First-principles data

third transition state in the aqueous cleavage of the Si-As bond of SiF3-AsH2 (a cluster model of arsenic-doped silicon) by OH⁻, 3 further explicit waters, etchant at 1 mol/L, associative path; at this point: H transfer; B3LYP-D4/C-PCM; silicon–arsenic separation along the bond to the leaving group 4.249 Å; magnitude of the imaginary wavenumber 335 cm-1